1. hexagonal GaN, V(Ga)-Sn(Ga) associate, charge +1, spin 3/2, about Cs symmetry, nucleus: N with 3 Ga at 1.93 to 1.94 Å, with the most spin, mean of 2 alike: r²SCAN on HSE06 geometries (remark: the ground state is unsure; in a test radical the isotropic part was over 25% off the all-electron value) ¹⁴N isotropic hyperfine coupling constant 20.2 MHz, ¹⁴N dipolar HFCC A_dip (A∥ = A_iso + 2A_dip) 12.6 MHz
2. wurtzite AlN [P63mc], C on N's site next to Ga on Al's site, charge +1, spin 1, about C1 symmetry, nucleus: N with 3 Al at 1.89 to 1.90 Å and 1 Ga at 1.94 Å, 3.11 Å from the atom with the most spin: DD-PBE0 on HSE06 geometries ¹⁴N isotropic hyperfine coupling constant 2.00 MHz, ¹⁴N dipolar HFCC A_dip (A∥ = A_iso + 2A_dip) 2.20 MHz, ¹⁴N NQCC 1.42 MHz, net spin within the atom's Voronoi cell 0.077 electrons
3. beta-Si3N4 [P63/m], Ge on Si's site next to Si on N's site, charge +2, spin 1/2, on the N site with 3 Si at a mean 1.74 Å, about Cs symmetry, nucleus: N with 3 Si at 1.73 to 1.74 Å, 3.32 Å from the atom with the most spin, mean of 2 alike: PBEsol on HSE06 geometries ¹⁴N isotropic hyperfine coupling constant 11.5 MHz, ¹⁴N dipolar HFCC A_dip (A∥ = A_iso + 2A_dip) 1.62 MHz, ¹⁴N NQCC -2.17 MHz, net spin within the atom's Voronoi cell 0.035 electrons
4. BN [F-43m], H(i)-Si(B) associate, charge +1, spin 1/2, about C3v symmetry, nucleus: N with 4 B at 1.56 to 1.60 Å and 1 H at 1.79 Å, 1.79 Å from the atom with the most spin, mean of 3 alike: r²SCAN on HSE06 geometries (remark: this charge is never the stable one; in a test radical the isotropic part was over 25% off the all-electron value) ¹⁴N isotropic hyperfine coupling constant 19.3 MHz, ¹⁴N dipolar HFCC A_dip (A∥ = A_iso + 2A_dip) 3.48 MHz